{"formula": "Ta2Co2Au", "sg": "P4/mbm", "xc": "r2SCAN+SOC", "magnetic anisotropy energy density [MJ/m³]": -0.38, "MAE [meV per magnetic atom]": -0.086}
{"formula": "interface between Sc0.8Ta0.2O1.7 and Ge", "xc": "r2SCAN", "remark": "a learned potential made the glass; this method failed its lab check", "dielectric film density [g cm⁻³]": 4.777, "electronic contribution to the insulator's dielectric constant": 4.193}